Computed values

formula  symmetry  system  method  surface energy γ [J m⁻²]
(110) intermetallic Fe₂Ni surface  I4/mmm  3.5 Å thick  PET-OMat-S (machine-learned potential)  2.44